Q: What does PBEsol give for the neutral Vac_{Ga} defect (site 2 of 2) in Ga3AlN4 (I-42m, no. 121) (supercell of 32 atoms) (remark: doubtful: the moment doesn't fit the electron count, so bands are partly filled on this k-mesh)?
A: The net spin moment of the cell is 0.875 μB and the largest spin moment on one atom is 0.151 μB.

Q: What does HSE06 give for Zn8CdSe9 (Cm, no. 8) (intermediate pair configuration)?
A: The lattice constant a is 7.039 Å, the lattice constant b is 12.19 Å, the lattice constant c is 20.07 Å and the shortest distance between the two Cd atoms is 6.618 Å.

Q: What does EV93 give for Ta5RhPt4 (P4/mmm, no. 123)?
A: The density of states within about 0.2 eV of the Fermi level is 0.633 states/eV per atom.

Q: What does r2SCAN give for a slab model of the (001) surface of Hf2Zn3 (≈8-Å-thick layer)?
A: The density of states within about 0.2 eV of the Fermi level is 0.960 states/eV per atom.